Computed values

Crystal & Symmetry & Case & Functional & Remark & Result \\
\hline
the aqueous cleavage of the Ge-H bond of GeH3-H by water (helped by H3PO4) & - & 3 further explicit waters, etchant at 1 mol/L, direct path with no adduct & r2SCAN-D4/SMD//B3LYP-D4 & this method missed its lab check; ωB97M-V's barriers for Ge and SiGe are far above those from measured etch rates & Gibbs free energy barrier at 25 °C (largest rise from the reactants or any preceding minimum) 149.4 kJ/mol; common logarithm of the transition-state theory (TST) rate per bond per second in 1 molar etchant at 25 °C -13.4 \\
alpha-Al2O3 & R-3c & C on O's site, net spin 0 μB at charge +6 and 1 μB at charge +5, in a metastable form at charge +5 & HSE06 hybrid DFT & it has rearranged away from the named sites; one charge is never the lowest (negative U); the same atoms are lower as another defect; an unsure charge correction; such energies were too low in their lab check & vertical emission energy for radiative electron capture at charge state +6 3.63 eV; vertical excitation energy from the defect level to the CBM, initial charge state +5 7.29 eV; vertical emission energy for recombination of a valence band hole with the defect in charge state +5 0.82 eV; vertical hole photoionization energy of the defect in charge state +6 4.49 eV \\
amorphous indium gallium zinc oxide with an atomic ratio of In:Ga:Zn = 10:1:1 & - & O atom (bonded to 2 In and 1 Zn; 3.77 Å from the defect) at an O vacancy holding two H (charge +2; as one H on metal and a hydroxyl; the missing O was bonded to 2 In and 1 Ga; nearest metals Ga at 1.8 Å, In at 2.0 Å, In at 2.3 Å, In at 3.2 Å and In at 3.5 Å) & HSE06 on r2SCAN geometries & such values missed their lab check; a learned potential made the glass & ¹⁷O QCC (C_Q) 4.23 MHz \\
interstitial O near the interface of amorphous Al2O3 on amorphous In3GaZn2O8 & - & 1.3 Å into the amorphous Al2O3 from interface 1, bonded to 2 O at charge +2, bonded to 3 Al at charge -2 & HSE06 hybrid DFT & one site in one model; the defect moves or rebonds away from this site; its depth differs with its charge; this method missed its lab check & A$_{iso}$(17O) of the atom with the highest spin population, q = -1 -35.7 MHz \\
4H-silicon carbide & - & S-C pair ($\mathrm{S_{C}}$–$\mathrm{C_{i}}$), C_h site, net magnetic moment 1 μB at q = +1 and 0 μB at q = 0, not the lowest-energy form but a metastable one at q = +1 & DD-r2SCAN & it has rearranged away from the named sites & (+/0) CTL above the VBM 1.10 eV; (+/0) CTL below the CBM 2.40 eV \\
initially adsorbate-free anatase TiO$_2$(001) with 7.0 × 10¹⁴ O atoms/cm² replaced, 2 Cl for each O & - & reaction O(surface) + Cl2(g) → 2 Cl(surface) + 1/2 O2(g), cell area 1.28 nm² & HSE06//r2SCAN+rVV10 & not checked against measurements; a rebuilt layer, which a real surface needn't reach; the starting surface has a lower form & ΔE$_r$ averaged over coverage from 0 to this value -0.12 eV \\
cleavage of the PCl(NiPr$_2$)–Cl bond in gas-phase PCl$_2$(NiPr$_2$) & - & - & PBE0-D3(BJ)//ωB97X-D3(BJ) & not checked against measurements & energy required to break the bond at T = 0 K 3.48 eV \\
amorphous indium gallium zinc oxide with an atomic ratio of In:Ga:Zn = 1:4:1 & - & O atom (bonded to 1 In and 3 Ga; 3.05 Å from the defect) at interstitial H (charge -1; as a hydroxyl; nearest metals Ga at 2.4 Å, Ga at 2.6 Å, Zn at 2.7 Å, Ga at 2.8 Å and In at 3.0 Å) & r2SCAN meta-GGA & such values missed their lab check; a learned potential made the glass; it may ionize in a larger cell; metals trap two of the electrons, and in HSE06 such forms are almost never as stable as charge +1 & ¹⁷O QCC (C_Q) 2.98 MHz; η (EFG) 0.55 \\